DFT results

Compound & Case & Method & Remark & Bader charge of the Ni atom [e] & Outward displacement of the Ni atom [Å] & Length of the Ni atom's shortest bond to the surface [Å] & Number of the Ni atom's remaining bonds to the surface \\
\hline
NiF$_2$(110) & top Ni atom (originally bonded to 5 F) carrying 1 Br (the surface has 1 F fewer), surface unit cell of 1.20 nm² & r2SCAN+rVV10 & a state may be metastable & 1.36 & 0.02 & 1.95 & 4 \\